We ran binary-encounter-Bethe (BEB) theory on Hartree-Fock orbitals with an ωB97M-V threshold on gaseous GeH2Br2 (name: dibromogermane) (remark: not checked against measurements) and found that its total electron-impact ionization cross section at 12 eV is 0.350 Å², its total electron-impact ionization cross section at 15 eV is 2.15 Å², its total electron-impact ionization cross section at 20 eV is 5.29 Å², its total electron-impact ionization cross section at 30 eV is 9.07 Å², its total electron-impact ionization cross section at 50 eV is 11.6 Å² and its total electron-impact ionization cross section at 70 eV is 11.7 Å². We ran binary-encounter-Bethe (BEB) theory on Hartree-Fock orbitals with an ωB97M-V threshold on gaseous InCl3(NMe3) (name: trichloro(trimethylamine)indium) (remark: not checked against measurements) and found that its total electron-impact ionization cross section at 12 eV is 0.455 Å², its total electron-impact ionization cross section at 15 eV is 2.83 Å², its total electron-impact ionization cross section at 20 eV is 7.79 Å², its total electron-impact ionization cross section at 30 eV is 14.9 Å², its total electron-impact ionization cross section at 50 eV is 21.2 Å² and its total electron-impact ionization cross section at 70 eV is 22.6 Å². We ran binary-encounter-Bethe (BEB) theory on Hartree-Fock orbitals with an ωB97M-V threshold on gaseous SiCl3(OCH2CF3) (name: trichloro(2,2,2-trifluoroethoxy)silane) (remark: not checked against measurements) and found that its total electron-impact ionization cross section at 12 eV is 0.0164 Å², its total electron-impact ionization cross section at 15 eV is 0.802 Å², its total electron-impact ionization cross section at 20 eV is 3.86 Å², its total electron-impact ionization cross section at 30 eV is 9.60 Å², its total electron-impact ionization cross section at 50 eV is 15.4 Å² and its total electron-impact ionization cross section at 70 eV is 17.2 Å². When gaseous GeHBr3 (name: tribromogermane) is calculated with binary-encounter-Bethe (BEB) theory on Hartree-Fock orbitals with an ωB97M-V threshold (remark: not checked against measurements), the total electron-impact ionization cross section at 12 eV is 0.270 Å², the total electron-impact ionization cross section at 15 eV is 2.52 Å², the total electron-impact ionization cross section at 20 eV is 6.48 Å², the total electron-impact ionization cross section at 30 eV is 11.2 Å², the total electron-impact ionization cross section at 50 eV is 14.4 Å² and the total electron-impact ionization cross section at 70 eV is 14.7 Å². When gaseous SnF2 (name: tin difluoride) is calculated with binary-encounter-Bethe (BEB) theory on Hartree-Fock orbitals with an ωB97M-V threshold (remark: not checked against measurements), the total electron-impact ionization cross section at 12 eV is 0.0758 Å², the total electron-impact ionization cross section at 15 eV is 0.402 Å², the total electron-impact ionization cross section at 20 eV is 1.30 Å², the total electron-impact ionization cross section at 30 eV is 2.96 Å², the total electron-impact ionization cross section at 50 eV is 4.49 Å² and the total electron-impact ionization cross section at 70 eV is 5.02 Å². When gaseous H2O2 (name: hydrogen peroxide) is calculated with binary-encounter-Bethe (BEB) theory on Hartree-Fock orbitals with an ωB97M-V threshold (remark: not checked against measurements), the total electron-impact ionization cross section at 12 eV is 0.0237 Å², the total electron-impact ionization cross section at 15 eV is 0.231 Å², the total electron-impact ionization cross section at 20 eV is 0.772 Å², the total electron-impact ionization cross section at 30 eV is 1.95 Å², the total electron-impact ionization cross section at 50 eV is 3.17 Å² and the total electron-impact ionization cross section at 70 eV is 3.64 Å². We ran binary-encounter-Bethe (BEB) theory on Hartree-Fock orbitals with an ωB97M-V threshold on gaseous SiH3(hfac) (name: (hexafluoroacetylacetonato)silane) (remark: not checked against measurements) and found that its total electron-impact ionization cross section at 12 eV is 0.162 Å², its total electron-impact ionization cross section at 15 eV is 0.795 Å², its total electron-impact ionization cross section at 20 eV is 2.80 Å², its total electron-impact ionization cross section at 30 eV is 8.30 Å², its total electron-impact ionization cross section at 50 eV is 14.6 Å² and its total electron-impact ionization cross section at 70 eV is 17.2 Å². We ran binary-encounter-Bethe (BEB) theory on Hartree-Fock orbitals with an ωB97M-V threshold on gaseous Si(O)HMe (name: hydrido(methyl)oxosilicon) (remark: not checked against measurements) and found that its total electron-impact ionization cross section at 12 eV is 0.168 Å², its total electron-impact ionization cross section at 15 eV is 0.765 Å², its total electron-impact ionization cross section at 20 eV is 2.36 Å², its total electron-impact ionization cross section at 30 eV is 4.88 Å², its total electron-impact ionization cross section at 50 eV is 7.02 Å² and its total electron-impact ionization cross section at 70 eV is 7.53 Å². When gaseous AsH2Cl (name: chloroarsine) is calculated with binary-encounter-Bethe (BEB) theory on Hartree-Fock orbitals with an ωB97M-V threshold (remark: not checked against measurements), the total electron-impact ionization cross section at 12 eV is 0.290 Å², the total electron-impact ionization cross section at 15 eV is 1.30 Å², the total electron-impact ionization cross section at 20 eV is 3.37 Å², the total electron-impact ionization cross section at 30 eV is 5.88 Å², the total electron-impact ionization cross section at 50 eV is 7.64 Å² and the total electron-impact ionization cross section at 70 eV is 7.79 Å². When gaseous TaCl4(OAc) (name: (acetato)tetrachlorotantalum) is calculated with binary-encounter-Bethe (BEB) theory on Hartree-Fock orbitals with an ωB97M-V threshold (remark: not checked against measurements; Hartree-Fock's electronic state may differ from DFT's), the total electron-impact ionization cross section at 12 eV is 0.0980 Å², the total electron-impact ionization cross section at 15 eV is 1.57 Å², the total electron-impact ionization cross section at 20 eV is 6.21 Å², the total electron-impact ionization cross section at 30 eV is 13.3 Å², the total electron-impact ionization cross section at 50 eV is 19.5 Å² and the total electron-impact ionization cross section at 70 eV is 21.2 Å². When gaseous SiHFClI (name: chlorofluoroiodosilane) is calculated with binary-encounter-Bethe (BEB) theory on Hartree-Fock orbitals with an ωB97M-V threshold (remark: not checked against measurements), the total electron-impact ionization cross section at 12 eV is 0.706 Å², the total electron-impact ionization cross section at 15 eV is 2.19 Å², the total electron-impact ionization cross section at 20 eV is 4.90 Å², the total electron-impact ionization cross section at 30 eV is 8.54 Å², the total electron-impact ionization cross section at 50 eV is 11.2 Å² and the total electron-impact ionization cross section at 70 eV is 11.6 Å². When gaseous TiF4(py) (name: tetrafluoro(pyridine)titanium) is calculated with binary-encounter-Bethe (BEB) theory on Hartree-Fock orbitals with an ωB97M-V threshold (remark: not checked against measurements; Hartree-Fock's electronic state may differ from DFT's), the total electron-impact ionization cross section at 12 eV is 0.217 Å², the total electron-impact ionization cross section at 15 eV is 0.931 Å², the total electron-impact ionization cross section at 20 eV is 3.18 Å², the total electron-impact ionization cross section at 30 eV is 8.49 Å², the total electron-impact ionization cross section at 50 eV is 14.0 Å² and the total electron-impact ionization cross section at 70 eV is 16.1 Å².